Compound	Space group	Case	Theory	Result	experimental value
Ba₂OS	No. 156	-	DFT (PBE)	cell length a 4.612 angstrom; c 7.552 angstrom; density ρ 3.852 g/cm3; ⟨d_NN⟩ 2.703 angstrom; minimum nearest-neighbour distance 2.555 angstrom	-
Sc2Y3AlN6	P2/m	S substituting for N (next to 2 Sc and 4 Y), 1 in 12	DFT (PBE)	cell length a 5.794 angstrom; lattice constant b 3.344 angstrom; c 8.153 angstrom; avg. dopant–NN distance (6 neighbors) 2.531 angstrom; relative variation of the volume per atom 3.751 %	-
Hg₃Zn₄Se₂Te₅	No. 8	point defect Ga_Zn (site 4 of 4), 1 in 12	DFT (PBEsol)	cell length a 7.560 angstrom; lattice constant b 4.351 angstrom; c 25.12 angstrom; avg. dopant–NN distance (4 neighbors) 2.688 angstrom; relative variation of the volume per atom 0.998 %	-
In₃Ga₄As₃Sb₄	No. 8	-	DFT (PBE)	cell length a 7.599 angstrom; lattice constant b 4.387 angstrom; c 25.24 angstrom	-
A7 P	No. 166	-	PBE+D3(BJ)	cell length a 3.426 angstrom; c 8.804 angstrom; density ρ 3.448 g/cm3; ⟨d_NN⟩ 2.295 angstrom; mean nearest-neighbour (NN) distance of phosphorus for a coordination number of 3 2.295 angstrom	P (white, I-43m): density = 1.823 g/cm³ (298 K)
thallium sodium fluoride (TlNaF₂)	No. 166	point defect Pb_Na, 1 in 7	DFT (PBEsol)	cell length a 3.448 angstrom; c 19.65 angstrom; avg. dopant–NN distance (6 neighbors) 2.441 angstrom	-
hafnium germanide (Hf₃Ge₂)	No. 127	point defect Mo_Hf (6-fold site), 1 in 18	r2SCAN meta-GGA	cell length a 7.101 angstrom; c 3.667 angstrom; avg. dopant–NN distance (6 neighbors) 2.741 angstrom; relative variation of the volume per atom -1.338 %	-
ordered Ta₀.₅Nb₀.₅Al₃	No. 123	point defect Ti_Nb, 1 in 4	DFT (PBEsol)	cell length a 3.822 angstrom; c 8.533 angstrom; avg. dopant–NN distance (12 neighbors) 2.801 angstrom; relative variation of the volume per atom -0.026 %	-
cadmium indium aluminum oxide (CdInAlO₄)	No. 74	point defect Tl_Cd, 1 in 4	DFT (PBE)	cell length a 6.103 angstrom; lattice constant b 6.509 angstrom; c 8.995 angstrom; avg. dopant–NN distance (4 neighbors) 2.276 angstrom; relative variation of the volume per atom 1.508 %	-
ordered W₀.₂₅Mo₀.₇₅S₂	No. 25	-	rev-vdW-DF2	cell length a 3.168 angstrom; lattice constant b 12.34 angstrom; c 5.488 angstrom	-
copper selenide (CuSe₂)	No. 205	-	DFT (PBEsol)	cell length a 6.038 angstrom; density ρ 6.684 g/cm3; ⟨d_NN⟩ 2.415 angstrom; minimum nearest-neighbour distance 2.359 angstrom	a = 6.123 Å (pyrite, synthesized under high pressure)
niobium molybdenum germanide (NbMoGe₄)	No. 26	point defect Sn_Ge (site 1 of 4), 12.5% Sn	DFT (PBEsol)	cell length a 3.480 angstrom; lattice constant b 8.805 angstrom; c 6.494 angstrom; avg. dopant–NN distance (10 neighbors) 2.901 angstrom; relative variation of the volume per atom 3.343 %	-
W2SSe3	P3m1	-	PBE+D3(BJ)	cell length a 3.249 angstrom; c 12.62 angstrom	-
Ti2GeSi3	P2	-	DFT (PBEsol)	cell length a 4.814 angstrom; lattice constant b 8.271 angstrom; c 4.910 angstrom; lattice parameter β (conventional cell) 119.3 deg	-
In₃Ga₃Se₂Te₄	No. 8	point defect Sb_Te (site 2 of 4), 1 in 12	r2SCAN+D3(BJ)	cell length a 17.96 angstrom; lattice constant b 4.110 angstrom; c 10.59 angstrom; avg. dopant–NN distance (3 neighbors) 2.726 angstrom; relative variation of the volume per atom -1.329 %	-
SnSi5C6	P3m1	N substituting for C (site 1 of 6), 4.17% N	r2SCAN meta-GGA	cell length a 3.154 angstrom; c 15.58 angstrom; avg. dopant–NN distance (4 neighbors) 1.947 angstrom; relative variation of the volume per atom -0.436 %	-
titanium platinum silicide (Ti₃PtSi₄)	No. 6	point defect Al_Si (site 2 of 4), 12.5% Al	DFT (PBEsol)	cell length a 5.025 angstrom; lattice constant b 3.745 angstrom; c 6.225 angstrom; avg. dopant–NN distance (9 neighbors) 2.655 angstrom; relative variation of the volume per atom 1.080 %	-
NaTi2O3	P-3m1	-	DFT (PBE)	cell length a 3.057 angstrom; c 7.808 angstrom	-
ordered In₀.₅Ga₀.₅N	No. 122	-	DFT (PBE)	cell length a 4.820 angstrom; c 9.481 angstrom; density ρ 6.410 g/cm3; ⟨d_NN⟩ 2.031 angstrom; minimum nearest-neighbour distance 1.981 angstrom	-
La₃Al₁₁ intermetallic	No. 12	-	r2SCAN meta-GGA	cell length a 13.83 angstrom; lattice constant b 10.10 angstrom; c 4.427 angstrom	-
Si₂CGe	No. 186	-	DFT (PBEsol)	cell length a 3.436 angstrom; c 11.86 angstrom	-
GeBiSbTe₄	No. 160	-	rev-vdW-DF2	cell length a 4.320 angstrom; c 41.36 angstrom; density ρ 6.809 g/cm3; ⟨d_NN⟩ 3.023 angstrom; average spacing between adjacent layers 13.79 angstrom	-
MgSc₂Al intermetallic	No. 225	-	DFT (PBEsol)	cell length a 6.868 angstrom; density ρ 2.895 g/cm3; ⟨d_NN⟩ 2.974 angstrom; minimum nearest-neighbour distance 2.974 angstrom	-
Cd2Zn2S3Se	P3m1	-	DFT (PBEsol)	cell length a 3.993 angstrom; c 13.19 angstrom	-